DFT results

compound, method, remark, result, experiment
cubic MgSe(100)/cubic ZrOS(110) heterointerface, r2SCAN+rVV10 with HSE06 band edges, -, VBO (film relative to the substrate) 1.17 eV; CBO (film relative to the substrate) 0.22 eV, -
hexagonal GdInO₃(101̄0)/orthorhombic InI(001) heterointerface, r2SCAN+rVV10 with HSE06 band edges, 4f levels left out, VBO (film relative to the substrate) -2.92 eV; CBO (film relative to the substrate) -0.79 eV, -
rhombohedral MoS₂(0001)/tetragonal BaHI(001) heterointerface, r2SCAN+rVV10 with HSE06 band edges, -, VBO (film relative to the substrate) 0.24 eV; CBO (film relative to the substrate) -1.84 eV, -
tetragonal Ba₄Sb₂O(001)/cubic CaTe(100) heterointerface, r2SCAN+rVV10 with HSE06 band edges, -, VBO (film relative to the substrate) 0.90 eV; CBO (film relative to the substrate) -0.17 eV, -
R-3m SrCN2(11-20) on Pnma Ca2Si(100), r2SCAN+rVV10 with HSE06 band edges, -, VBO (film relative to the substrate) -3.13 eV; CBO (film relative to the substrate) 0.60 eV, -
cubic MgAl₂O₄(111)/orthorhombic LaBO₃(011) heterointerface, r2SCAN+rVV10 with HSE06 band edges, -, VBO (film relative to the substrate) 0.08 eV; CBO (film relative to the substrate) 0.62 eV, -
cubic Sc₂O₃(100)/SnSe(010) [Cmcm] heterointerface, r2SCAN+rVV10 with HSE06 band edges, -, VBO (film relative to the substrate) -3.37 eV; CBO (film relative to the substrate) 1.82 eV, -
cubic InAs(110)/B3 AlSb(110) heterointerface, r2SCAN+rVV10, -, VBO (film relative to the substrate) -0.25 eV, "the interface of AlSb with InAs: valence band offset = 0.18 eV (AlSb's edge is the higher, (001) face)"